DFT results

1. W3Tc (Pm-3n): PBE net magnetic moment 0.00 μB per atom
2. K2AgLuCl6 (Fm-3m): HSE06 net magnetic moment 0.00 μB per atom
3. CsCo2S2 (I4/mmm): PBE largest atomic moment 0.80 μB, magnetisation 0.21 T, size of the spin polarisation at Fermi level 52 %, lead of parallel spins over the best other order 2 meV per magnetic atom
4. Cs5Sc3Sb2Te10 (C2/m): r²SCAN+D3 net magnetic moment 0.00 μB per atom